First-principles data

Crystal, Space group, Theory, E_form [eV per atom]
Ga3CuSr2, No. 69, r²SCAN, -0.43
ScPd5Ga, P4/mmm, r²SCAN, -0.72
TiCuPS5, No. 2, r2SCAN+rVV10, -0.79
Cu3LiRb4F12, No. 139, r²SCAN, -2.50
YWN3, C2/m, r²SCAN, -1.15
RbTmBeS3, Cmcm, r²SCAN, -1.82
CrRhTaO6, P42nm, r2SCAN+U, -2.23
Cs2NaTlSb2, Ibam, r2SCAN+rVV10, -0.54
InNi2BiO6, No. 146, r2SCAN+U, -1.35
La2Ce3AcN6, C2/m, r²SCAN, -1.57
LaSe2I2, No. 2, r2SCAN+rVV10, -1.28
Cs3RbNa2As2, P3m1, r2SCAN+rVV10, -0.49
PaRbCsBr6, No. 163, r2SCAN+rVV10, -1.86
Ir4CaSr, No. 216, r²SCAN, -0.41
Sn2Fe6Ca3O16, No. 6, r2SCAN+U, -2.09
RhRuZr2, No. 123, r²SCAN, -0.76